First-principles data

HfO2 (P42/nmc) | GW (G0W0 from PBEsol) | theoretical lowest direct band-gap energy E_dir 6.342 eV [experiment: HfO2 (phase not stated): smallest direct gap 5.9 eV]
tungsten aluminum boride (WAl2B2) (Imm2, orthorhombic) | mBJ (remark: doubtful: the k-points may have missed a band edge, or a crossing of bands) | theoretical lowest direct band-gap energy E_dir 0.216 eV